First-principles data

At the HSE06 ΔSCF on r²SCAN+rVV10 geometries level, an N atom (bonded to 2 C and Al, and to Si of the surface) of intact adsorbed Al(NMe2)3 on amorphous SiO2 bearing 4.1 OH groups per square nanometer (0.69 nm⁻² coverage) (remark: its lab check passed, but had no case like this; one small patch, and a learned potential made the glass; the surface is metastable, as it has a lower form; at best metastable, as a reacted form is lower) shows a core-level N 1s binding energy (from the vacuum level of the adsorbate-free surface, calibrated to one measured line) of 404.38 eV.